First-principles data

PBEsol on HSE06 geometries gives the $\mathrm{B_{C}}$–$\mathrm{N_{C}}$ complex in carbon (space group Fd$\bar{3}$m) (charge -1, spin 1/2, about Cs symmetry, nucleus: C with 3 C at 1.48 Å, with the most spin) an isotropic ¹³C hyperfine coupling a of 145 MHz, an axial ¹³C hyperfine coupling b (A∥ = a + 2b) of 51.7 MHz and a net spin on the atom (in its Voronoi cell) of 0.436 electrons.
HSE06 predicts that the point defect $\mathrm{Au_{Si}}$ in beta-silicon carbide (3C polytype, charge -2, spin 1/2, about Cs symmetry, nucleus: C with 4 Si at 1.87 to 1.91 Å, 2.92 Å from the atom with the most spin, mean of 2 alike) has an isotropic ¹³C hyperfine coupling a of 15.9 MHz, an axial ¹³C hyperfine coupling b (A∥ = a + 2b) of 2.91 MHz, a net spin on the atom (in its Voronoi cell) of 0.027 electrons, a net s spin on the atom (in its PAW sphere) of 0.003 electrons and a net p spin on the atom (in its PAW sphere) of 0.015 electrons.
PBEsol on HSE06 geometries predicts that the $\mathrm{C_{Ge}}$–$\mathrm{V_{Ge}}$ complex in diamond-cubic germanium (space group Fd$\bar{3}$m) (at the measured lattice, charge -1, spin 1/2, about Cs symmetry, nucleus: C with 3 Ge at 1.99 to 2.00 Å, part of the defect and with the most spin) (remark: sensitive to the k-mesh) has an isotropic ¹³C hyperfine coupling a of 43.4 MHz, an axial ¹³C hyperfine coupling b (A∥ = a + 2b) of 29.2 MHz and a net spin on the atom (in its Voronoi cell) of 0.343 electrons.
r²SCAN on HSE06 geometries gives the $\mathrm{C_{Al}}$–$\mathrm{Y_{Al}}$ complex in alpha-alumina (space group R$\bar{3}$c) (charge +2, spin 1/2, about C1 symmetry, nucleus: C with 3 O at 1.29 to 1.30 Å, part of the defect, 2.99 Å from the atom with the most spin) (remark: in a test radical the isotropic part was over 25% off the all-electron value) an isotropic ¹³C hyperfine coupling a of -0.03 MHz and an axial ¹³C hyperfine coupling b (A∥ = a + 2b) of 0.54 MHz.
r²SCAN on HSE06 geometries predicts that C on N's site next to Si on B's site in h-BN (space group P63/mmc) (at the measured lattice, charge +1, spin 1/2, about Cs symmetry, nucleus: C with 2 B at 1.51 Å and 1 Si at 1.74 Å, part of the defect and with the most spin) (remark: in a test radical the isotropic part was over 25% off the all-electron value) has an isotropic ¹³C hyperfine coupling a of 80.6 MHz and an axial ¹³C hyperfine coupling b (A∥ = a + 2b) of 59.7 MHz.